DFT results

## SiC7 (P-42m, #111), neutral interstitial H atom, biaxially strained by +0.8% in the (001) plane, supercell of 32 atoms, carbon-rich
vdW-DF-cx results
remark: doubtful: it includes the strain energy of another functional's geometry
E_f: 2.62 eV

## B3N2P (Cm, #8), neutral vacancy on the B sublattice (site 1 of 6), 36-atom supercell, elemental reference states
PBE results
remark: doubtful: it includes the strain energy of another functional's geometry
E_f: -0.61 eV

## MoNiSi (F-43m), neutral Ni vacancy, 24-atom cell, from the pure elements
MACE-MPA-0 (machine-learned potential) results
E_f: -0.35 eV

## ordered HgS0.6Te0.4 (Cm, #8), neutral vacancy on the Hg sublattice (site 5 of 5), 30-atom supercell, elemental reference states
r²SCAN+SOC results
remark: doubtful: it includes the strain energy of another functional's geometry
E_f: 1.37 eV